Calculated properties

WSe2, 6 layers, stacked AbA BcB AbA CaC AbA BcB, stacking listed bottom to top, anions in uppercase | DFT (LDA) (remark: not checked against measurements; the LDA lacks long-range dispersion) | interlayer binding energy (per interface) 12.44 meV/Å²
parallel-stacked bilayer MoS2 along the AbA BcB → AbA CaC sliding path, +4% in-plane biaxial strain, sites labeled bottom to top, uppercase for anions and lowercase for cations | rev-vdW-DF2 (remark: not checked against measurements; this method probably binds layers somewhat too strongly) | interlayer binding energy 22.06 meV/Å² | sliding barrier 18.83 meV per unit cell | sliding barrier per area 2.009 meV/Å²